Computed values

Calculations on an O atom (neighbours Ga at 1.85 Å (which has 4 O), Ga at 1.94 Å (4 O), Zn at 1.96 Å (4 O)) in amorphous InGaZnO4 (defect-free, quenched sample 5, 1 eV broadening, energy scale calibrated to ZnO's measured peak) with r2SCAN with half a core hole (remark: not checked against measurements; a learned potential made the glass) yield an O K-edge XANES peak height (absolute cross section, peak 1 of 3) of 1.10 Mb, an O K-edge absorption cross section at the 2nd of 3 peaks of 1.27 Mb and a σ_abs at the 3rd of 3 O K-edge peaks of 0.52 Mb.
With LAK with a full core hole on r2SCAN geometries, we obtain for an O atom (neighbours Ga at 1.85 Å (which has 4 O), Zn at 2.01 Å (4 O), Zn at 2.04 Å (3 O), Zn at 2.29 Å (4 O); 3.11 Å from the defect) at an O vacancy (charge 0; the missing O was bonded to 1 In and 2 Zn; nearest metals Zn at 1.6 Å, Zn at 1.7 Å, In at 1.9 Å, Zn at 3.0 Å and Zn at 3.0 Å) in non-crystalline In–Ga–Zn oxide with [In]:[Ga]:[Zn] = 1:3:6 (broadening of 1 eV, energy axis shifted so the ZnO peak matches experiment) (remark: not checked against measurements; a learned potential made the glass) an O K-edge XANES peak height (absolute cross section, peak 1 of 3) of 1.00 Mb, an O K-edge absorption cross section at the 2nd of 3 peaks of 1.00 Mb and a σ_abs at the 3rd of 3 O K-edge peaks of 0.52 Mb.
With LAK with a full core hole on r2SCAN geometries, we obtain for an O atom (of a hydroxyl; neighbours Zn at 2.01 Å (which has 5 O), Zn at 2.04 Å (4 O), Zn at 2.08 Å (5 O); H at 1.007 Å; 1.01 Å from the defect) at interstitial H (charge +1; as a hydroxyl; nearest metals Zn at 2.3 Å, Zn at 2.3 Å, Zn at 2.5 Å, In at 2.6 Å and In at 2.7 Å) in non-crystalline In–Ga–Zn oxide with [In]:[Ga]:[Zn] = 3:1:2 (broadening of 1 eV, energy axis shifted so the ZnO peak matches experiment) (remark: not checked against measurements; a learned potential made the glass) a peak photoabsorption cross section in the single-peaked O K-edge spectrum of 1.45 Mb.
Calculations on an O atom (neighbours Zn at 1.92 Å (which has 4 O), In at 2.04 Å (6 O), In at 2.06 Å (6 O)) in amorphous In-Ga-Zn oxide (In:Ga:Zn = 5:1:3) (defect-free, quenched sample 4, 1 eV broadening, energy scale calibrated to ZnO's measured peak) with r2SCAN with a full core hole (remark: not checked against measurements; a learned potential made the glass) yield an O K-edge XANES peak height (absolute cross section, peak 1 of 2) of 0.84 Mb and an O K-edge absorption cross section at the 2nd of 2 peaks of 0.76 Mb.
Calculations on an O atom (neighbours In at 2.06 Å (which has 5 O), In at 2.10 Å (5 O), In at 2.13 Å (5 O); 2.61 Å from the defect) at an O vacancy (charge 0; the missing O was bonded to 2 In and 2 Ga; nearest metals Ga at 1.5 Å, Ga at 1.7 Å, In at 2.3 Å, In at 2.4 Å and Ga at 3.4 Å) in non-crystalline In–Ga–Zn oxide with [In]:[Ga]:[Zn] = 4:1:1 (broadening of 1 eV, energy axis shifted so the ZnO peak matches experiment) with r2SCAN with a full core hole (remark: not checked against measurements; a learned potential made the glass; the structure isn't a minimum in HSE06) yield an O K-edge XANES peak height (absolute cross section, peak 1 of 2) of 0.90 Mb and an O K-edge absorption cross section at the 2nd of 2 peaks of 0.68 Mb.
Calculations on an O atom (of a hydroxyl; neighbours In at 2.15 Å (which has 6 O), In at 2.19 Å (6 O), In at 2.37 Å (5 O); H at 0.971 Å; 0.97 Å from the defect) at interstitial H (charge +1; as a hydroxyl; nearest metals In at 2.6 Å, In at 2.6 Å, In at 2.7 Å, In at 2.8 Å and Zn at 3.5 Å) in non-crystalline In–Ga–Zn oxide with [In]:[Ga]:[Zn] = 5:1:6 (broadening of 1 eV, energy axis shifted so the ZnO peak matches experiment) with r2SCAN with a full core hole (remark: not checked against measurements; a learned potential made the glass; includes a lasting rearrangement of the glass) yield an O K-edge XANES peak height (absolute cross section, peak 1 of 3) of 1.13 Mb, an O K-edge absorption cross section at the 2nd of 3 peaks of 0.93 Mb and a σ_abs at the 3rd of 3 O K-edge peaks of 0.54 Mb.
Calculations on an O atom (of a hydroxyl; neighbours Zn at 2.00 Å (which has 4 O), Zn at 2.03 Å (4 O), Zn at 2.08 Å (6 O); H at 1.002 Å; 1.0 Å from the defect) at interstitial H (charge +1; as a hydroxyl; nearest metals Zn at 2.4 Å, Zn at 2.4 Å, Zn at 2.5 Å, Zn at 2.7 Å and Zn at 2.8 Å) in non-crystalline In–Ga–Zn oxide with [In]:[Ga]:[Zn] = 1:1:4 (broadening of 1 eV, energy axis shifted so the ZnO peak matches experiment) with LAK with a full core hole on r2SCAN geometries (remark: not checked against measurements; a learned potential made the glass) yield an O K-edge XANES peak height (absolute cross section, peak 1 of 2) of 1.71 Mb and an O K-edge absorption cross section at the 2nd of 2 peaks of 0.38 Mb.
Calculations on the mean spectrum of 8 random O atoms in non-crystalline In–Ga–Zn oxide with [In]:[Ga]:[Zn] = 3:1:1 (quenched structure 3, no defects, broadening of 1 eV, energy axis shifted so the ZnO peak matches experiment) with r2SCAN with a full core hole (remark: not checked against measurements; a learned potential made the glass) yield an O K-edge XANES peak height (absolute cross section, peak 1 of 2) of 0.95 Mb and an O K-edge absorption cross section at the 2nd of 2 peaks of 0.78 Mb.
Calculations on an O atom (neighbours In at 2.09 Å (which has 5 O), In at 2.15 Å (5 O), In at 2.31 Å (5 O), In at 2.51 Å (5 O); 2.47 Å from the defect) at an O vacancy (charge +2; the missing O was bonded to 4 In; nearest metals In at 2.2 Å, In at 2.5 Å, In at 2.6 Å, In at 2.6 Å and In at 3.7 Å) in non-crystalline In–Ga–Zn oxide with [In]:[Ga]:[Zn] = 10:1:1 (broadening of 1 eV, energy axis shifted so the ZnO peak matches experiment) with r2SCAN with a full core hole (remark: not checked against measurements; a learned potential made the glass) yield an O K-edge XANES peak height (absolute cross section, peak 1 of 4) of 1.14 Mb, an O K-edge absorption cross section at the 2nd of 4 peaks of 0.63 Mb, a σ_abs at the 3rd of 4 O K-edge peaks of 0.65 Mb and a maximum cross-section of the 4th of 4 peaks in the O K-edge absorption spectrum of 0.51 Mb.